First-principles data

Ti2NBr (space group No. 187) | PBE | theoretical band gap Eg: 0.00 eV
MgS2 (space group No. 166), (11-20) facet, film thickness 21.9 Å | r2SCAN | ionization potential (IP): 5.32 eV
BN (space group Fmm2), sheet, 2 layers | rev-vdW-DF2 | electron affinity (EA): 1.83 eV [observed: BN (cubic, F-43m): electron affinity -0.3 eV]
GaScO3 (space group No. 155), V_Ga^{0}, 40-site supercell | PBEsol | net magnetic moment of the simulation cell (spin only): 2.999 Bohr magnetons | maximum atom-resolved spin moment: 0.344 Bohr magnetons